crystal  method  result
SnS, doped with 10^19.6 cm⁻³ Na, grown at 500 °C with anion share 1  VASP (PBEsol)  log10 of the holes per cm³ 19.82; log10 of the compensating charge per cm³ 12.66; supersaturation -0.300 eV
crystal of WS₂ grown at anion share 0.8 and a temperature of 900 °C, with tantalum doping of 10^20 per cm³  HSE06 defect energies in mass action  log10 of the holes per cm³ 18.91; supersaturation -0.529 eV
silicon–germanium containing 15% germanium and 10^18.4 boron atoms/cm³, annealed at 900 °C following growth at 900 °C in a hydrogen ambient of 10^−4 bar  HSE (25% exact exchange in Si, 33% in Ge) defect energies in mass action  log10 of the holes per cm³ 18.40; supersaturation -0.157 eV
Ge:Ga (N_Ga = 10^20.33 cm⁻³, T_growth = 900 °C)  HSE (25% exact exchange in Si, 33% in Ge) defect energies with mass action  log10 of the holes per cm³ 20.33; supersaturation -0.309 eV
ZnTe with 3% MgTe, doped with 10^18 cm⁻³ P, grown at 500 °C with anion share 0.25 and 10^−1 bar of hydrogen, annealed at 450 °C  HSE (33% exact exchange) defect energies with mass action  log10 of the holes per cm³ 17.81; log10 of the compensating charge per cm³ 14.13; supersaturation -0.0448 eV
crystal of MoSe₂ grown at anion share 0.7 and a temperature of 700 °C, with niobium doping of 10^19.2 per cm³  VASP (PBEsol)  log10 of the holes per cm³ 18.74; acceptor level 0.0840 eV; log10 of the solubility per cm³ 20.88; supersaturation -0.775 eV
ZnTe–35% CdTe solid solution with 10^20.2 cm⁻³ As doping, grown at 1000 °C (anion share 0.15)  Ours   (r2SCAN)  log10 of the holes per cm³ 20.20; log10 of the compensating charge per cm³ 17.46
ZnTe–15% ZnSe solid solution with 10^16.12 cm⁻³ Li doping, grown at 720 °C (anion share 0.9)  VASP (PBEsol with hybrid band edges)  log10 of the holes per cm³ 16.58; log10 of the compensating charge per cm³ 14.12; log10 of the solubility per cm³ 20.42; supersaturation -0.897 eV
solid solution of 1% CdTe in ZnTe, doped to 10^17.5 cm⁻³ with As and to 10^17.4 cm⁻³ with O (growth at 700 °C, anion share 0)  Ours   (r2SCAN)  log10 of the holes per cm³ 17.43; supersaturation 0.632 eV
crystal of BAs grown at anion share 0 and a temperature of 875 °C, with beryllium doping of 10^19.34 per cm³  Ours   (r2SCAN)  log10 of the holes per cm³ 19.34; acceptor level 0.0464 eV; log10 of the solubility per cm³ 19.47; supersaturation -0.0603 eV
GaSb, doped with 10^19 cm⁻³ Zn, grown at 450 °C with anion share 0.5  HSE (33% exact exchange) defect energies in mass action  log10 of the holes per cm³ 19.00; supersaturation -0.508 eV
Si with 5% Ge, doped with 10^19.02 cm⁻³ Ga, grown at 700 °C  VASP (PBEsol with hybrid band edges)  log10 of the holes per cm³ 19.02; acceptor level 0.0413 eV; log10 of the compensating charge per cm³ 12.85; supersaturation 0.00488 eV
diamond (C) doped with boron to 10^19.97 cm⁻³ at a growth temperature of 1700 °C  VASP (PBEsol)  log10 of the holes per cm³ 19.34; log10 of the solubility per cm³ 20.32; supersaturation -0.344 eV
Ga-doped 4H-SiC (10^19.4 cm⁻³) grown at 1200 °C with an anion share of 1  VASP (PBEsol with hybrid band edges)  log10 of the holes per cm³ 14.76; acceptor level 0.454 eV; supersaturation 1.14 eV
crystal of GaP grown at anion share 0.7 and a temperature of 850 °C, with magnesium doping of 10^18.25 per cm³  Ours   (r2SCAN)  log10 of the holes per cm³ 18.15; acceptor level 0.0392 eV; log10 of the compensating charge per cm³ 12.98; supersaturation -0.289 eV
zinc-doped CuInSe₂ with a dopant concentration of 10^17.2 cm⁻³, grown at 600 °C with anion and copper shares of 0.6 and 0.8 respectively  VASP (PBEsol with hybrid band edges)  log10 of the holes per cm³ 16.47; acceptor level 0.0546 eV; supersaturation -0.703 eV